{"compound": "V2Fe4GeSi", "space_group": "P4/mmm", "method": "HSE06", "computed bandgap [eV]": 0.00}